| Crystal | Space group | Theory | Calculated band gap Eg [eV] | lab value |
|---|---|---|---|---|
| W2B | I4/mcm | r2SCAN | 0.00 | band gap 0 eV (a metal, no gap) |
| aragonite CaCO3 | Pnma | HSE06 | 6.26 | - |